Computed values

An O atom (neighbours Zn at 1.90 Å (which has 4 O), In at 2.07 Å (5 O), In at 2.08 Å (4 O); 2.48 Å from the defect) at an O vacancy holding two H (charge +1; as two H on metals; the missing O was bonded to 2 In and 1 Ga; nearest metals Ga at 1.7 Å, In at 2.0 Å, In at 2.4 Å, Ga at 3.3 Å and Zn at 3.9 Å) in low-density amorphous structure of InGaZnO4 at 4.75 grams per cubic centimetre was studied in r²SCAN (remark: a learned potential made the glass; the structure isn't a minimum in HSE06; this form is never the stable one in HSE06), where its local s spin magnetization inside the PAW sphere equals 0.004 electrons and its p-projected spin density integrated over the atomic PAW sphere equals 0.043 electrons.